Simulation summary

Ti2NbAu (P4/mmm, No. 123) / DFT-r2SCAN / electronic DOS at the Fermi energy: 1.08 per eV per atom
Cs2Rb3NpS6 (C2/m, No. 12) / r2SCAN+rVV10 / occupied Np 5f band center relative to the valence band maximum: -1.15 eV / S 3p electron count per atom (filled states): 4.7 / occupied S 3p band center relative to the valence band maximum: -1.34 eV
BaPtBiAs (Cmcm, No. 63) / r2SCAN+rVV10 / unscreened Drude plasma frequency ħω_p: 3.97 eV / minimum unscreened ħω_p over polarizations: 2.74 eV / energy of the lowest-lying plasmon: 11.58 eV / solar energy absorption of an opaque layer: 47 % / daylight transmission at 10 nm thickness: 41 % / energy width ΔE of the hyperbolic window: 0.00 eV
ordered Cs0.5Rb0.5Se0.5S0.5 (P3m1, No. 156) / r2SCAN+rVV10 / zz component of the Cs electric-field-gradient tensor in its principal axis system: 0.64 ×10²¹ V/m² / EFG asymmetry parameter η at the Cs site: 0.00 / unsigned quadrupole coupling constant (QCC) of Cs: 0.053 MHz / Cs NQR frequency ν_NQR (highest line): 0.011 MHz / zz component of the Rb electric-field-gradient tensor in its principal axis system: 2.75 ×10²¹ V/m² / EFG asymmetry parameter η at the Rb site: 0.00
MgGa12Al6 (R-3m, No. 166) / DFT-r2SCAN / nearest-neighbour spacing d(Ga–Ga): 2.65 angstrom / Ga–Al nearest-neighbor distance: 2.68 angstrom / Mg–Ga nearest-neighbor distance: 2.84 angstrom
Pd3Sb2S2 (I213, No. 199) / DFT-r2SCAN / plasma energy: 3.30 eV / Fermi-surface rms average of v_F: 5.97 ×10⁵ m/s / ρ_0λ product: 29.1 ×10⁻¹⁶ Ω m²
CsBaHg4 (P6/mmm) / DFT-r2SCAN / Ba 5d PDOS at E_F (states/eV/Ba atom): 1.06 / Hg 5d PDOS at E_F (states/eV/Hg atom): 0.008
Sr2In2Bi2As (C2/m, No. 12) / r2SCAN+rVV10 / average volume per atom: 31.3 Å³/atom
RbBe4(BO3)3 (Pnma) / DFT-r2SCAN / bulk-to-shear modulus ratio: 1.30 / P-wave velocity V_P: 6.84 km/s / shear wave velocity: 4.21 km/s / Debye-averaged speed of sound: 4.65 km/s / Debye temperature (Θ_D): 634 K / minimum phonon thermal conductivity: 1.8 W m⁻¹ K⁻¹
PrRu4B4 (I41/acd) / DFT-r2SCAN / elastic modulus c11: 427 GPa / elastic modulus c12: 143 GPa / elastic modulus c13: 172 GPa / elastic modulus c33: 412 GPa / elastic modulus c44: 116 GPa / elastic modulus c66: 89.7 GPa
Ca2YMgSe4 (P2/m, No. 10) / DFT-r2SCAN / CIE L*: 39 / a*: -2 / colour coordinate b*: -10 / CIELAB chroma C*: 10
ordered Mg0.5Zn0.5S (Cm, No. 8) / DFT-r2SCAN / shear modulus μ: 26.6 GPa / Young's modulus: 70.7 GPa / ν: 0.33 / D_calc: 3.03 g/cm3 / bulk modulus of elasticity: 68.3 GPa / universal anisotropy index A^U: 1.1